Simulation summary

Task: estimate the the study of a defect (r2SCAN+rVV10, against HSE06's band edges, with one trapped carrier's self-interaction removed) result for P on the S site in BeS4Zn3 in P-43m.
Answer: ΔHf of the defect at EF = E_VBM + Eg/2 in its most favorable growth limit 0.54 eV

Q: What does the study of a defect (r2SCAN, against HSE06's band edges) give for a Ni interstitial defect in O3Sb2 in P2_1/c?
A: The ΔHf of the defect at EF = E_VBM + Eg/2 in its most favorable growth limit is 1.68 eV and the formation energy of interstitial Ni at mid-gap, referenced to elemental Ni is 1.32 eV.